Calculations on Hg3ZnSeTe3 [Cm] with DFT-HSE06 (remark: doubtful: the gap is so narrow that the bands may be inverted) yield an electron effective mass of 0.02 m_e.